First-principles data

Q: What does DFT (PBE) give for SnSi2Ge3 (I-4m2, #119)?
A: The formation energy is 0.08 eV/atom.

Q: What does HSE03 give for aluminum orthotantalate (C2/c, #15)?
A: The calculated smallest direct gap is 4.758 eV.

Task: estimate the WC result for niobium iron antimonide half-Heusler.
Answer: shear modulus (Hill average) 83.53 GPa, Young's modulus (Hill average) 217.3 GPa, elastic constant C11 337.1 GPa, elastic constant C12 104.1 GPa and elastic constant C44 66.67 GPa

Q: What does DFT (PBE) give for MgZnTi2O6 (R3)?
A: The density is 4.423 g/cm³, the mean distance to the nearest neighbour is 1.899 Å, the lattice constant a is 5.127 Å, the lattice constant c is 13.92 Å and the mean distance from the Ti site to its 6 nearest neighbours is 2.014 Å.